DFT results

Compound; Symmetry; Functional; Energy relative to the composition-weighted average of Rh3P3I5Cl and Ir3P3I5Cl in their P31m forms [meV/atom]
monoclinic Ir2RhP3I5Cl; No. 8; HSE06+D3(BJ); -1.769